DFT results

orthorhombic N₂SiZn (Pna2₁), Si-site Nb (NbSi), 1/8 substitution
functional: r2SCAN+rVV10
energy of substitution: 2.8 eV